DFT results

* InGaZnO4 (indium gallium zinc oxide) (P2/m), silicon–magnesium defect pair (Si_Ga–Mg_Zn), host with row-type Ga–Zn order, defect in charge state q = +1: r2SCAN (remark: such values missed their lab check, which had only other elements) initial-state Zn 2p core-level binding energy shift relative to the pristine crystal for an atom 2.8 Å from the defect center 0.47 eV, initial-state Ga 2p core-level binding energy shift relative to the pristine crystal for an atom 2.8 Å from the defect center 0.51 eV, initial-state Ga 2p core-level binding energy shift relative to the pristine crystal for an atom 3.6 Å from the defect center 0.42 eV, initial-state Ga 2p core-level binding energy shift relative to the pristine crystal for an atom 4.3 Å from the defect center 0.51 eV, initial-state Zn 2p core-level binding energy shift relative to the pristine crystal for an atom 4.4 Å from the defect center 0.31 eV
* the aqueous reaction H2O2 + Ge(OH)3(OGeF(OH)2) → GeF(OH)2(OOH) + Ge(OH)4, undissociated molecules at 1 mol/L in pure water, no explicit solvent: DLPNO-CCSD(T)/CBS//B3LYP-D4 plus ωB97M-V/SMD solvation (remark: checked against only a few measurements) Δ_rG(25 °C) 17.9 kJ/mol
* P_Se defect in a free-standing 2H-WSe2 monolayer: HSE06 (remark: such values missed their lab check) acceptor level (0/-) above E_v 0.57 eV, acceptor level (0/-) below E_c 1.50 eV, ε(0/-1) vs. vacuum -4.90 eV
* Mo (Im-3m), in tension along [111], other stresses relaxed: r2SCAN [1-10] lateral strain at a longitudinal tensile strain of 15% -4.3 %, [1-10] lateral strain at a longitudinal tensile strain of 17.5% -4.8 %, [1-10] lateral strain at a longitudinal tensile strain of 20% -5.4 %